DFT results

HSE06 run on AlAu [Cmcm], In_Al defect, 1/12 substitution finished: substitution energy = 0.5 eV
r²SCAN run on B2Mg2Rh5V [P4/mbm], Ta_V defect, 1/4 substitution finished: substitution energy = -0.2 eV